DFT results

* Si: the Si(001) surface with 1 As, 2 B and 2 H added, structure b813aa: PBEsol energy relative to the initial configuration -1.05 eV